N substituting for O near the a-Al2O3/a-InGaZn4O7 interface, 6.4 Å into the amorphous InGaZn4O7 from interface 1, at a site bonded to 1 Ga + 1 In + 2 Zn | HSE (remark: one site in one model; a metastable level; the glass itself may hold the carrier; a nearby site is lower; a lower state of another sort isn't counted; includes a wider rearrangement of the stack; not converged with the cell's size; this method missed its lab check) | (+5/+4) charge transition level above the VBM of amorphous InGaZn4O7: 1.62 eV | E_c − E(+5/+4), amorphous InGaZn4O7: 0.85 eV | (+5/+4) charge transition level above the VBM of amorphous Al2O3: 1.29 eV | E_c − E(+5/+4), amorphous Al2O3: 4.15 eV
Ga substituting for Hf near the a-HfO2/a-InGaZn4O7 interface, 0.4 Å into the amorphous HfO2 from interface 2, at a site bonded to 7 O | TASK (remark: one site in one model; a metastable level in HSE06; involves a charge at which the stack's own anions bond to each other; the same calculation in HSE06 missed its lab check) | (+1/0) charge transition level above the VBM of amorphous InGaZn4O7: 0.93 eV